Computed values

At the DFT (PBE) level, Mg2SnO4 (Pbam, orthorhombic) shows a cell parameter a of 5.214 Å, a length of lattice vector b of 9.939 Å, a lattice parameter c of 3.109 Å, a mass density of 4.768 g cm⁻³, a mean distance to the closest neighbouring atom of 2.052 Å and a shortest interatomic distance d_min of 2.024 Å. In experiments on Mg2SnO4 (Fd-3m), the density is 4.74 g/cm³. At the r2SCAN meta-GGA level, cubic ReO3 (Pm-3m) shows a cell parameter a of 3.765 Å. When it is measured, a = 3.734 Å (simple cubic). According to DFT (PBEsol), Au4Ga7Al (Amm2, orthorhombic) has a cell parameter a of 4.249 Å, a length of lattice vector b of 8.584 Å and a lattice parameter c of 12.26 Å. At the r2SCAN meta-GGA level, Cd3SSe2 (Imm2, orthorhombic) shows a cell parameter a of 4.280 Å, a length of lattice vector b of 12.85 Å, a lattice parameter c of 6.047 Å, a mass density of 5.267 g cm⁻³, a mean distance to the closest neighbouring atom of 2.586 Å and a shortest interatomic distance d_min of 2.550 Å. According to DFT-LDA, a Si-on-Ga substitution (SiGa) (site 2 of 2) in InGa2N3 (P3m1, trigonal) (substitution level 1/8) has a cell parameter a of 3.242 Å, a lattice parameter c of 8.093 Å, a doped-site bond distance d_avg, averaged over the 4 nearest neighbours of 1.799 Å and a per-atom volume change ΔV/V0 of -0.905 %. According to DFT (PBE), WGeSi (I4mm, tetragonal) has a cell parameter a of 3.287 Å, a lattice parameter c of 8.084 Å, a mass density of 10.82 g cm⁻³, a mean distance to the closest neighbouring atom of 2.649 Å and a shortest interatomic distance d_min of 2.647 Å. According to r²SCAN+D3(BJ), Se substituting for S in beta-GaS (P63/mmc) (1 in 16) has a cell parameter a of 3.587 Å, a doped-site bond distance d_avg, averaged over the 3 nearest neighbours of 2.425 Å and a per-atom volume change ΔV/V0 of 0.846 %. According to DFT (PBEsol), a S-on-P substitution (SP) (site 1 of 4) in InGa3P4 (R3m, rhombohedral) (doped with 6.25% sulfur) has a cell parameter a of 3.935 Å, a lattice parameter c of 38.43 Å, a doped-site bond distance d_avg, averaged over the 4 nearest neighbours of 2.464 Å and a per-atom volume change ΔV/V0 of 0.510 %.